anisotropic Eliashberg theory in PBEsol, with spin-orbit coupling gives NiAs-type RhBi [P63/mmc] a superconducting transition temperature from anisotropic Eliashberg theory including spin-orbit coupling of 4.9 K.